TiCo2MgO6 [R3] by r2SCAN+U -> magnetization M 0.00 μ_B/atom
Os2RuB6 [Pmmn] by r2SCAN -> magnetization M 0.00 μ_B/atom
Mg3Se2S [P6_3/mmc] by r2SCAN+rVV10 -> magnetization M 0.00 μ_B/atom
Be4ZnSe5 [I-4] by r2SCAN -> magnetization M 0.00 μ_B/atom